Calculated properties

1. CNTi3Zn in P-3m1, neutral vacancy on the C sublattice (V_C), 48 atoms per supercell: hybrid DFT (HSE06) mean density of states in a window of roughly ±0.4 eV centred on E_F 0.346 states/eV per atom
2. MoSi2-type AlAu2, Al-site Co (Co_Al), sublattice concentration 1/9: DFT (r2SCAN) mean density of states in a window of roughly ±0.4 eV centred on E_F 0.254 states/eV per atom, spin polarisation of the electronic states near the Fermi level -6.68 %, total spin magnetic moment of the cell 1.994 μB, largest on-site spin moment 1.973 μB
3. Rh2SiTi in I4/mmm, neutral vacancy on the Ti sublattice (V_Ti), 32 atoms per supercell: HSE12s mean density of states in a window of roughly ±0.4 eV centred on E_F 0.258 states/eV per atom
4. rock-salt InSe in Fm-3m, V substituting for In, 12.5% V: DFT (r2SCAN) (remark: doubtful) mean density of states in a window of roughly ±0.4 eV centred on E_F 0.324 states/eV per atom, total spin magnetic moment of the cell 2.403 μB